LiScC2O6 (space group #148) by GW (G₀W₀@r2SCAN) => computed largest E_g near the Fermi energy 7.272 eV, computed energy gap between occupied and unoccupied states 7.272 eV